Calculated properties

- fluorine-passivated Ge(100)-2×1 surface with one fluorine atom on each dimer atom, etch step Br2(g) → Br (on a further Ge and a further Ge) + Br (on the site's own Ge), with the surface's Ge-Ge parted, and Ge-F formed (the first reaction of Br2 near the Ge-Ge back bond of (*Ge)2GeF2; once the site has reacted with 1 F2), in-plane cell area of 1.28 nm²: RPBE//r²SCAN+rVV10 (remark: r2SCAN+rVV10 missed its lab check on barriers; another bond may react more easily) activation barrier relative to the adsorbed reactants 0.59 eV, energy of the transition state with respect to the infinitely separated reactants 1.02 eV, reverse activation barrier 1.24 eV, overall energy barrier (largest rise from any state to a later one) 1.02 eV
- NbSi2 (P6222), Ag impurity, chemical-potential range limited by precipitation of the pure elements or by vacancies forming spontaneously, without other compounds as competing phases: optB86b-vdW on r²SCAN geometries (remark: the same calculation in r2SCAN missed its lab check; this route is in doubt) Q (V_Nb mechanism, equilibrium, Nb-rich, from the most stable site) 10.50 eV, activation energy for Nb-vacancy-mediated diffusion at equilibrium under Si-rich conditions, referenced to the most stable site 6.51 eV
- HfN (Fm-3m), suspended (100)-oriented film, 1.8 nm in thickness,, at 300 K, for charge transport in the [001] direction in a slab of 8 atomic planes: RPBE on rescaled r²SCAN geometries (remark: not checked against measurements) ballistic conductance per unit width at E − EF = -0.2 eV 20.6 G₀/nm, ballistic conductance per unit width at E − EF = -0.1 eV 20.6 G₀/nm, ballistic conductance per unit width at E − EF = +0.1 eV 20.8 G₀/nm, ballistic conductance per unit width at E − EF = +0.2 eV 21.4 G₀/nm
- Ru(0001) with no preadsorbed species, band of the rock of CH3 bonded to N (mixed with the antisymmetric N-C stretch of CH3 bonded to N; the 3rd highest in wavenumber of 3 such; 2 modes per cell) at the reacting site before the step NMe2* → NMe* + CH3* (earlier: NMe2 is adsorbed alone), simulation cell of 1.0 nm²: r²SCAN+rVV10 assigned motion's contribution to the vibrational band 69 %
- zincite (OZn), vacancy-lithium pair (V_Zn–Li_Zn), charge -1, spin 1, about C1 symmetry, nucleus: Zn with 4 O at 1.90 to 2.02 Å, 3.92 Å from the atom with the most spin: hybrid DFT (HSE06) (remark: the isotropic part lacks core polarization) ⁶⁷Zn principal hyperfine coupling constant (smallest in magnitude) -7.42 MHz, zinc-67 hyperfine interaction along the principal axis of intermediate coupling strength -7.88 MHz, ⁶⁷Zn principal hyperfine coupling constant (largest in magnitude) -10.3 MHz
- Pbcn GeO2 (100) slab model (α-PbO2 prototype, 6 cation layers, no substrate), Miller indices referred to a 4.3 × 5.3 × 4.8 Å cell, 3 H2O adsorbed per 25 Å² surface cell on each side: r²SCAN+rVV10 (remark: not checked against measurements; some molecules are loosely bound and turn easily; sensitive to the arrangement of H) magnitude of the vacuum potential step across the slab 0.09 eV, ionisation energy change ΔIE from the bare film (bulk band-edge reference, two-face average) -1.95 eV
- F-43m AlP containing 3.8×10²⁰ cm⁻³ of Se_P defects (1.56% of P sites), periodic neutral impurities, r2SCAN lattice of the undoped host, spin-orbit coupling neglected: DFT (r2SCAN) (remark: not checked against measurements) Fermi-surface band velocity as a fraction of the undoped band's, corrected for folding by the dopant superlattice 1.01, spectral weight of the unfolded band at the Fermi surface 94 %, Se-derived fraction of the band at the Fermi level EF 1.7 %, band weight on replaced host atom (undoped, at FS) 0.7 %
- Al(N(CH3)2)3 adsorbed on Al/Cu-terminated θ-CuAl2(101): rev-vdW-DF2 ΔZPE_ads 0.04 eV, net Bader charge of the adsorbate -0.33 e, adsorbate-induced work function change, one adsorbate per 1.88 nm² -0.64 eV, highest unscaled harmonic adsorbate frequency ω_max 3032 cm^-1
- monoclinic HfO2 (P21/c), tantalum-sulfur pair (Ta_Hf–S_O), most stable configuration of each charge state: DD-r²SCAN (remark: not checked against measurements) algebraically smallest eigenvalue of Pij, the elastic dipole tensor, in the +1 charge state with EF at the valence-band edge (positive if the crystal expands) -7.3 eV, middle eigenvalue of the elastic dipole tensor, charge state +1, EF at the valence band maximum (positive for lattice expansion) 1.6 eV, largest elastic dipole eigenvalue at charge +1, Fermi energy at the valence-band maximum (positive if the lattice expands) 18.2 eV
- single layer of NbOI2-type HfOCl2, relaxed from a polar initial structure: r²SCAN+rVV10 (remark: not checked against measurements; it has no polar well; another form is lower than the polar one) distance between the top and bottom atomic planes 3.49 Å
- second intermediate in the aqueous cleavage of the Si-O bond of Si(NH2)2(OH)-OSiH3 (a cluster model of silicon oxynitride) by H3PO4 with H3O⁺, 3 further explicit waters, etchant at 1 mol/L, its parts already together, associative path; at this point: adduct: B3LYP-D4/C-PCM Si–O distance to the leaving group 1.633 Å
- aqueous conversion of [Mn(C2H4NO2)2(H2O)2] (distorted octahedral, sextet, ligand bound by 2 amine N and 2 carboxyl O) to [Mn(C2H4NO2)2(H2O)3] (octahedral, sextet, ligand bound by 1 amine N and 2 carboxyl O), balanced by liquid water; ligand, in any protonation state: glycinate: r²SCAN-D4/SMD//B3LYP-D4 with no outer waters (remark: not checked against measurements) Gibbs energy change under standard-state conditions at 25 °C 12.0 kJ/mol
- Ir(CH2CHCH2) on the (100) surface of iridium: rev-vdW-DF2 (remark: this method missed its lab check) formation energy, ΔE_form, using solid Ir, CH4 gas and H2 gas as references 2.10 eV
- non-crystalline In-Ga oxide of metal composition In:Ga = 1:5, O atom (neighbours Ga at 1.83 Å (which has 5 O), Ga at 1.89 Å (4 O), Ga at 1.99 Å (6 O)), defect-free, melt-quenched sample 2, broadened by 1 eV, energy scale aligned to the experimental peak of ZnO: LAK with a full core hole on r²SCAN geometries (remark: such values missed their lab check; a learned potential made the glass) O K-edge absorption onset at a cross section of 0.25 Mb 532.68 eV, centre of gravity of the oxygen K-edge X-ray absorption spectrum over 528–548 eV 539.08 eV, O K-edge XANES peak energy (peak 1 of 3) 534.5 eV, O K-edge NEXAFS peak energy (2nd peak out of 3) 539.4 eV, O K-edge absorption peak energy (3rd of 3 peaks) 544.0 eV
- rutile SnO2 (P42/mnm, No. 136), Re-on-Sn substitution, charge +2, spin 1/2, about D2h symmetry: PBEsol on HSE06 geometries summed spin population Σρ(O) 0.25 electrons, summed spin population Σρ(Re) 0.66 electrons, summed spin population Σρ(Sn) 0.09 electrons
- NTa (P-6m2), nitrogen-site tin (Sn_N), chemical-potential range limited by precipitation of the pure elements or by vacancies forming spontaneously, without other compounds as competing phases: DFT (r2SCAN) (remark: not checked against measurements; may not be converged with the cell's size) solution energy of Sn under Ta-rich conditions, relative to bulk Sn 9.86 eV, solution energy of Sn under N-rich conditions, relative to bulk Sn 12.51 eV
- initially bare diamond(100), with symmetric dimers (2×1), after adsorbing 11.9 HF per nm², cell area 1.01 nm²: r²SCAN+rVV10 (remark: from a provisional projection; r2SCAN+rVV10's magnetism here may be an artefact) avg. ICOHP (C–C back bonds, intact), before modification, surface C binding 1 added F -12.84 eV, mean ICOHP of the intact C–C back bonds after modification, for surface C bonded to 1 added F -10.34 eV
- RuSi (Pm-3m), suspended (110)-oriented film, 1.86 nm in thickness,, at 300 K, for charge transport in the [001] direction in a slab of 9 atomic planes: PBEsol on rescaled r²SCAN geometries (remark: not checked against measurements) ballistic conductance per unit width at E − EF = -0.2 eV 16.2 G₀/nm, ballistic conductance per unit width at E − EF = -0.1 eV 16.4 G₀/nm, ballistic conductance per unit width at E − EF = +0.1 eV 15.5 G₀/nm, ballistic conductance per unit width at E − EF = +0.2 eV 14.4 G₀/nm
- bare α-Al2O3(0001), Ti atom (bonded to 4 Br, and to 3 O of the surface) of intact adsorbed TiBr4, coverage 0.73 per nm²: r²SCAN ΔSCF on r²SCAN+rVV10 geometries (remark: not checked against measurements; partly dissociated, with a bond stretched by over 18%; less sure, as electrons probably drifted into a level that the hole pulls down; less sure for a transition metal in a compound) ΔEB(Ti 2p3/2) relative to Ti bound to 4 Br in TiBr4(g) -1.04 eV, screening contribution to the Ti 2p3/2 binding energy shift with respect to Ti bound to 4 Br atoms in gaseous TiBr4 -1.49 eV
- bare 4H-SiC(11-20), surface Si atom (bonded to 3 C, and to O of the adsorbate; 0.1 Å below the adsorbate-free surface's top heavy atom) beside intact adsorbed EtOH, coverage 0.93 per nm²: r²SCAN ΔSCF on r²SCAN+rVV10 geometries (remark: at best metastable, as a reacted form is lower) Si 2p3/2 binding energy (referenced to the vacuum level of the adsorbate-free surface, calibrated to one measured line) 105.73 eV, binding energy offset of the silicon 2p3/2 photoemission peak from the substrate's own peak 0.20 eV, Si 2p3/2 initial-state shift vs. the substrate line -0.05 eV, core-hole screening contribution to the Si 2p3/2 BE shift relative to the substrate signal 0.25 eV
- Si(110) with a single hydrogen atom chemisorbed on each first-layer silicon atom, etch step (*Si)SiF3 → *SiF + SiF2(g) (SiF2 leaving; once the site has reacted with 2 HF), in-plane cell area of 1.25 nm²: transition-state theory on r²SCAN+rVV10 (remark: this method missed its lab check on barriers; a lower path may exist) log10 of the first-order rate constant (s⁻¹) for crossing the reaction barrier at 25 °C -17.2, log10 of the first-order rate constant (s⁻¹) for crossing the reaction barrier at 250 °C -4.0, log10 of the first-order rate constant (s⁻¹) for crossing the reaction barrier at 600 °C 3.1
- MoOF4* → MoOF3* + F* on Mo(110) precovered with 10.7 F/nm², A = 1.12 nm²: rev-vdW-DF2 (remark: the layer has a lower arrangement that the search missed; the layer rearranges into a higher form than its reference, and a lower one may exist) Mo–F distance in the transition state, breaking bond 2.79 Å, modulus of the imaginary harmonic frequency of the transition structure on a rigid slab 8 cm^-1, net Bader charge of the adsorbate at the transition state -1.71 e, change in forward activation energy on including zero-point energy -0.01 eV
- bimolecular oxidative-addition reaction between Mo(CH2CHCHCH2)2(g) and SiH2Cl2(g) producing MoH(CH2CHCHCH2)2(SiHCl2)(g): ωB97M-V//ωB97X-D3(BJ) (remark: this method missed its lab check on transition metals' reaction enthalpies; the bond is only partly broken in the product) H(products) − H(reactants) at 298 K -184.8 kJ/mol, ΔG of reaction at 100 °C and 1 bar -109.9 kJ/mol, ΔG of reaction at 200 °C and 1 bar -89.5 kJ/mol, ΔG of reaction at 300 °C and 1 bar -69.1 kJ/mol, ΔG of reaction at 400 °C and 1 bar -48.9 kJ/mol
- gaseous PhCN, name: benzonitrile: binary-encounter-Bethe (BEB) theory on G0W0 levels//ωB97X-D3(BJ) (remark: not checked against measurements) total electron-impact ionization cross section at 10 eV 0.0184 Å², total electron-impact ionization cross section at 12 eV 0.561 Å², total electron-impact ionization cross section at 15 eV 2.05 Å², total electron-impact ionization cross section at 20 eV 5.42 Å², total electron-impact ionization cross section at 30 eV 10.6 Å², total electron-impact ionization cross section at 50 eV 15.1 Å²